Computed values

Q: What does r2SCAN give for an O atom (bonded to 3 Zn; 2.95 Å from the defect) at interstitial H (charge -1; as a hydroxyl; nearest metals Zn at 2.3 Å, Zn at 2.3 Å, Zn at 2.4 Å, Zn at 2.5 Å and Zn at 2.7 Å) in amorphous In-Zn oxide (In:Zn = 1:3) (remark: not checked against measurements; a learned potential made the glass; it may ionize in a larger cell; metals trap two of the electrons, and in HSE06 such forms are almost never as stable as charge +1; includes a lasting rearrangement of the glass; without the cell's charged background, about 0.2 eV higher per unit of positive charge; with the core hole its sign may differ)?
A: The initial-state O 1s binding energy relative to the average for oxygen in the defect-free film is -0.61 eV and the change in the atom's initial-state O 1s binding energy on introducing the defect is 0.15 eV.

Task: estimate the r2SCAN result for an O atom (bonded to 1 Ga and 2 Zn; 3.85 Å from the defect) at an O vacancy (charge +2; the missing O was bonded to 1 Ga and 2 Zn; nearest metals Ga at 2.5 Å, Zn at 2.8 Å, Zn at 2.9 Å, In at 3.0 Å and Ga at 3.7 Å) in underdense amorphous InGaZnO4 of density 4.75 g/cm³ (remark: not checked against measurements; a learned potential made the glass; without the cell's charged background, about 0.2 eV higher per unit of positive charge; with the core hole its sign may differ).
Answer: initial-state O 1s binding energy relative to the average for oxygen in the defect-free film -0.11 eV and change in the atom's initial-state O 1s binding energy on introducing the defect 0.29 eV

Q: What does r2SCAN give for an O atom (bonded to 4 Zn; to 1 In and 3 Zn without the defect; 3.36 Å from the defect) at interstitial H (charge -1; as a hydroxyl; nearest metals Zn at 2.5 Å, In at 2.5 Å, Zn at 2.6 Å, Zn at 2.6 Å and In at 2.7 Å) in amorphous 1:1:4 indium-gallium-zinc oxide (remark: not checked against measurements; a learned potential made the glass; it may ionize in a larger cell; metals trap two of the electrons, and in HSE06 such forms are almost never as stable as charge +1; includes a lasting rearrangement of the glass; without the cell's charged background, about 0.2 eV higher per unit of positive charge; with the core hole its sign may differ)?
A: The initial-state O 1s binding energy relative to the average for oxygen in the defect-free film is -0.24 eV and the change in the atom's initial-state O 1s binding energy on introducing the defect is -0.01 eV.

Q: What does r2SCAN give for an O atom (bonded to 1 In, 1 Ga and 1 Zn; 3.05 Å from the defect) at an O vacancy (charge 0; the missing O was bonded to 2 Ga and 1 Zn; nearest metals Ga at 1.6 Å, Ga at 1.6 Å, Zn at 2.4 Å, Zn at 3.2 Å and Zn at 3.6 Å) in amorphous 1:1:2 indium-gallium-zinc oxide (remark: not checked against measurements; a learned potential made the glass; with the core hole its sign may differ)?
A: The initial-state O 1s binding energy relative to the average for oxygen in the defect-free film is -0.23 eV and the change in the atom's initial-state O 1s binding energy on introducing the defect is -0.04 eV.

Q: What does r2SCAN give for an O atom (bonded to 2 Ga and 2 Zn; 2.38 Å from the defect) at an O vacancy (charge 0; the missing O was bonded to 2 In, 1 Ga and 1 Zn; nearest metals Ga at 1.7 Å, In at 2.0 Å, In at 2.2 Å, Zn at 2.2 Å and Zn at 3.1 Å) in amorphous In-Ga-Zn oxide (In:Ga:Zn = 2:1:1) (remark: not checked against measurements; a learned potential made the glass; it may ionize in a larger cell; with the core hole its sign may differ)?
A: The initial-state O 1s binding energy relative to the average for oxygen in the defect-free film is 0.66 eV and the change in the atom's initial-state O 1s binding energy on introducing the defect is 0.27 eV.

Task: estimate the r2SCAN result for an O atom (bonded to 1 In and 3 Zn; 3.17 Å from the defect) at an O vacancy (charge 0; the missing O was bonded to 2 In and 2 Zn; nearest metals Zn at 1.6 Å, In at 2.0 Å, Zn at 2.1 Å, In at 2.3 Å and Zn at 3.4 Å) in amorphous In-Zn oxide (In:Zn = 1:1) (remark: not checked against measurements; a learned potential made the glass; it may ionize in a larger cell; with the core hole its sign may differ).
Answer: initial-state O 1s binding energy relative to the average for oxygen in the defect-free film 0.08 eV and change in the atom's initial-state O 1s binding energy on introducing the defect 0.04 eV

Task: estimate the r2SCAN result for an O atom (bonded to 3 Ga; 2.52 Å from the defect) at interstitial H (charge -1; as H on metal; nearest metals Ga at 1.5 Å, Ga at 1.8 Å, Ga at 3.0 Å, Ga at 3.1 Å and Ga at 3.2 Å) in amorphous GaZnO_x (Ga/Zn = 5/1) (remark: not checked against measurements; a learned potential made the glass; usually not the lowest form at this charge; without the cell's charged background, about 0.2 eV higher per unit of positive charge; with the core hole its sign may differ).
Answer: initial-state O 1s binding energy relative to the average for oxygen in the defect-free film -0.15 eV and change in the atom's initial-state O 1s binding energy on introducing the defect -0.42 eV

Task: estimate the r2SCAN result for an O atom (bonded to 4 Zn; 2.83 Å from the defect) at an O vacancy holding one H (charge -1; as H on metal; the missing O was bonded to 4 Zn; nearest metals Zn at 1.8 Å, Zn at 1.8 Å, Zn at 2.2 Å, Zn at 2.7 Å and Zn at 3.3 Å) in amorphous GaZnO_x (Ga/Zn = 1/5) (remark: not checked against measurements; a learned potential made the glass; metals trap two of the electrons, and in HSE06 such forms are almost never as stable as charge +1; without the cell's charged background, about 0.2 eV higher per unit of positive charge; with the core hole its sign may differ).
Answer: initial-state O 1s binding energy relative to the average for oxygen in the defect-free film -0.27 eV and change in the atom's initial-state O 1s binding energy on introducing the defect -0.09 eV

Task: estimate the r2SCAN result for an O atom (bonded to 4 In; 2.77 Å from the defect) at an O vacancy (charge 0; the missing O was bonded to 3 In; nearest metals In at 1.7 Å, In at 2.0 Å, In at 2.1 Å, In at 3.7 Å and In at 3.7 Å) in amorphous InGaO_x (In/Ga = 3/1) (remark: not checked against measurements; a learned potential made the glass; the structure isn't a minimum in HSE06; it may ionize in a larger cell; with the core hole its sign may differ).
Answer: initial-state O 1s binding energy relative to the average for oxygen in the defect-free film 0.57 eV and change in the atom's initial-state O 1s binding energy on introducing the defect 0.35 eV

Q: What does r2SCAN give for an O atom (of a hydroxyl; neighbours Ga at 1.87 Å (which has 4 O), In at 2.21 Å (6 O), Zn at 2.30 Å (5 O); H at 0.977 Å; 0.98 Å from the defect) at interstitial H (charge +1; as a hydroxyl; nearest metals Ga at 2.4 Å, Zn at 2.7 Å, In at 2.7 Å, Ga at 2.8 Å and In at 3.0 Å) in amorphous 1:2:1 indium-gallium-zinc oxide (remark: not checked against measurements; a learned potential made the glass; without the cell's charged background, about 0.2 eV higher per unit of positive charge; with the core hole its sign may differ)?
A: The initial-state O 1s binding energy relative to the average for oxygen in the defect-free film is 1.60 eV and the change in the atom's initial-state O 1s binding energy on introducing the defect is 2.00 eV.

Task: estimate the r2SCAN result for an O atom (bonded to 1 In, 1 Ga and 2 Zn; 3.75 Å from the defect) at interstitial H (charge +1; as a hydroxyl; nearest metals Zn at 2.5 Å, Zn at 2.5 Å, In at 2.7 Å, Zn at 2.7 Å and In at 3.0 Å) in amorphous 2:1:3 indium-gallium-zinc oxide (remark: not checked against measurements; a learned potential made the glass; without the cell's charged background, about 0.2 eV higher per unit of positive charge; with the core hole its sign may differ).
Answer: initial-state O 1s binding energy relative to the average for oxygen in the defect-free film 0.04 eV and change in the atom's initial-state O 1s binding energy on introducing the defect 0.07 eV

Q: What does r2SCAN give for an O atom (bonded to 3 In and 1 Zn; 3.29 Å from the defect) at an O vacancy (charge 0; the missing O was bonded to 2 In and 2 Zn; nearest metals In at 1.8 Å, Zn at 2.0 Å, Zn at 2.1 Å, In at 2.4 Å and Zn at 3.2 Å) in amorphous In-Ga-Zn oxide (In:Ga:Zn = 3:1:1) (remark: not checked against measurements; a learned potential made the glass; with the core hole its sign may differ)?
A: The initial-state O 1s binding energy relative to the average for oxygen in the defect-free film is -0.17 eV and the change in the atom's initial-state O 1s binding energy on introducing the defect is 0.03 eV.

Q: What does r2SCAN give for an O atom (neighbours Ga at 1.85 Å (which has 4 O), Ga at 1.86 Å (4 O), Ga at 1.93 Å (3 O); 3.13 Å from the defect) at an O vacancy (charge 0; the missing O was bonded to 3 Ga; nearest metals Ga at 1.4 Å, Ga at 1.6 Å, Ga at 2.3 Å, Ga at 3.4 Å and Zn at 3.4 Å) in amorphous GaZnO_x (Ga/Zn = 2/1) (remark: not checked against measurements; a learned potential made the glass; with the core hole its sign may differ)?
A: The initial-state O 1s binding energy relative to the average for oxygen in the defect-free film is 0.25 eV and the change in the atom's initial-state O 1s binding energy on introducing the defect is -0.32 eV.

Task: estimate the r2SCAN result for an O atom (bonded to 3 Ga; 3.66 Å from the defect) at an O vacancy (charge 0; the missing O was bonded to 3 Ga; nearest metals Ga at 1.6 Å, Ga at 1.6 Å, Ga at 3.0 Å, Ga at 3.1 Å and Ga at 3.8 Å) in amorphous Ga2O3 (remark: not checked against measurements; a learned potential made the glass; with the core hole its sign may differ).
Answer: initial-state O 1s binding energy relative to the average for oxygen in the defect-free film -0.72 eV and change in the atom's initial-state O 1s binding energy on introducing the defect -0.20 eV

Q: What does r2SCAN give for an O atom (bonded to 3 Ga; 2.42 Å from the defect) at an O vacancy (charge +2; the missing O was bonded to 4 Ga; nearest metals Ga at 2.1 Å, Ga at 2.1 Å, Ga at 2.1 Å, Ga at 2.2 Å and Ga at 3.3 Å) in amorphous In-Ga oxide (In:Ga = 1:2) (remark: not checked against measurements; a learned potential made the glass; without the cell's charged background, about 0.2 eV higher per unit of positive charge; with the core hole its sign may differ)?
A: The initial-state O 1s binding energy relative to the average for oxygen in the defect-free film is -0.21 eV and the change in the atom's initial-state O 1s binding energy on introducing the defect is 0.43 eV.

Task: estimate the r2SCAN result for an O atom (bonded to 1 In, 1 Ga and 2 Zn; 2.87 Å from the defect) at interstitial H (charge -1; as H on metal; nearest metals Zn at 1.6 Å, In at 2.0 Å, Zn at 3.0 Å, Ga at 3.1 Å and Zn at 3.2 Å) in amorphous 5:1:6 indium-gallium-zinc oxide (remark: not checked against measurements; a learned potential made the glass; usually not the lowest form at this charge; without the cell's charged background, about 0.2 eV higher per unit of positive charge; with the core hole its sign may differ).
Answer: initial-state O 1s binding energy relative to the average for oxygen in the defect-free film 0.04 eV and change in the atom's initial-state O 1s binding energy on introducing the defect -0.03 eV